Computed values

Sr3Y2O6 (space group I4/mmm); r2SCAN meta-GGA; in-plane electron effective mass m*ab: 0.41 m₀; electron m* (∥ c): 0.46 m₀
Mn3TeO8 (space group P1, no. 1); r2SCAN+U; effective mass mn* for electrons 6° away from [1−10]: 1.5 m₀; effective mass mn* for electrons 10° away from [11−1]: 3.1 m₀; effective mass mn* for electrons 10° away from [111]: 30 m₀
C19H12N2O2S (space group P-1); r2SCAN+rVV10; effective electron mass m*e (∥ [101]): 2.4 m₀; effective mass mn* for electrons 17° away from [110]: 27 m₀; effective mass mn* for electrons 20° away from [1−1−1]: 41 m₀
titanyl fluoride (TiOF2) (space group C2221, no. 20); r2SCAN+rVV10; electron effective mass along a: 6.2 m₀; electron m* (∥ c): 7.1 m₀; electron effective mass me* along the b direction: 24 m₀
Rb2Sc4O7 (space group P-31m, no. 162); r2SCAN meta-GGA; in-plane electron effective mass m*ab: 1.9 m₀; electron m* (∥ c): 1.0 m₀
NaLaSeS (space group R3m); r2SCAN+rVV10; in-plane electron effective mass m*ab: 0.65 m₀; electron m* (∥ c): 0.63 m₀
LaCuTe2 (space group P-421m); r2SCAN+rVV10; in-plane electron effective mass m*ab: 0.53 m₀; electron m* (∥ c): 0.32 m₀
CuGa2AsSe2 (space group Cmc21, no. 36); r2SCAN meta-GGA; electron m* (∥ c): 0.053 m₀; electron effective mass me* along the b direction: 0.088 m₀; electron effective mass along a: 0.14 m₀
CuMnV4O12 (space group C2, no. 5); r2SCAN+U; electron effective mass me* along the b direction: 2.7 m₀; me* at 2° from the (100) plane normal: 7.0 m₀; effective mass mn* for electrons 2° away from the c axis: 9.9 m₀
AgHgSBr (space group Pmma); r2SCAN+rVV10; electron effective mass along a: 0.25 m₀; electron m* (∥ c): 0.34 m₀; electron effective mass me* along the b direction: 0.42 m₀
YCuSnTe3 (space group Cmcm); r2SCAN+rVV10; electron effective mass me* along the b direction: 0.34 m₀; electron effective mass along a: 0.40 m₀; electron m* (∥ c): 0.49 m₀
Sr5Ga2As6 (space group Pbam); r2SCAN+rVV10; electron m* (∥ c): 0.17 m₀; electron effective mass me* along the b direction: 0.35 m₀; electron effective mass along a: 1.2 m₀